Calculated properties

Formula, Case, Theory, Remark, "Classical activation energy for hole capture at charge 0, from the CC diagram [eV]", Marcus barrier for valence-band hole capture by the 0 charge state [eV]
monoclinic hafnium oxide, "F(O)-Lu(Hf) pair, O site type: 3 × Hf at mean 2.08 Å, spin polarization 1 μB at q = +1 and 0 μB at q = 0", HSE06, "the host also self-traps holes; from an extrapolated curve; such barriers missed their lab check, and real ones can be far lower", 0.16, 0.18